Q: What does r2SCAN+D3 give for zinc-blende GaN in F-43m?
A: The frequency of the highest optical mode at Γ with LO–TO splitting is 742 cm^-1 and the LO phonon frequency at Γ is 742 cm^-1.
Experiment gives it a zone-centre LO phonon of 740 cm⁻¹ (cubic, Raman scattering).

Task: estimate the r2SCAN+rVV10 result for zincblende zinc sulfide in F-43m.
Answer: frequency of the highest optical mode at Γ with LO–TO splitting 347 cm^-1 and LO phonon frequency at Γ 347 cm^-1
When ZnS (F-43m) is measured, the zone-centre LO phonon is 352 cm⁻¹ (β).